DFT results

1. Pt2Si (space group I4/mmm), +1% uniaxial strain along [001]: DFT (r2SCAN) calculated band gap 0.00 eV
2. CsLiTeBr₄Cl₂ (space group C2): DFT (r2SCAN) calculated band gap 2.92 eV